Calculated properties

At the RPA@PBEsol//r2SCAN+rVV10 level, MeNH2 adsorbed on bare cubic TaN(100), distorted (adsorbed without dissociation, 0.65/nm²) (remark: not checked against measurements; the thin slab distorts; the surface is metastable, as it has a lower form) shows an E_ads (negative for stable adsorption) of -1.41 eV. According to RPBE-D3//r2SCAN+rVV10, Ti(OiPr)4 adsorbed on amorphous Al2O3 with 7.2 OH per nm² (adsorbed without dissociation, 0.45/nm²) (remark: not checked against measurements; one small patch, and a learned potential made the glass; the surface is metastable, as it has a lower form; a bond of the surface opens) has an E_ads (negative for stable adsorption) of -1.74 eV.